Simulation summary

| compound | symmetry | system | theory | magnesium-25 quadrupole coupling constant eQV_zz/h [MHz] | atomic spin population (Voronoi partitioning) [electrons] |
|---|---|---|---|---|---|
| wurtzite AlN | P6_3mc | boron–magnesium complex (B_{Al}–Mg_{Al}), charge 0, spin 1/2, about Cs symmetry, nucleus: Mg with 4 N at 2.02 to 2.12 Å, part of the defect, 3.08 Å from the atom with the most spin | PBEsol on HSE06 geometries | -5.55 | 0.000 |